Simulation summary

The reaction O-InMe2* + O3 → O-InMe(OOOMe)* (oxidant's insertion; following O-H* + InMe3 → O-InMe2* + CH4; the grafted In is bonded to one O and one OH of the surface) on α-cristobalite SiO2(101) with 4.9 single silanols per nm² (1.63 nm² cell) was studied in r²SCAN+rVV10, where its length of the new In-O bond in the product equals 2.13 Å and its length of the new C-O bond in the product equals 1.44 Å.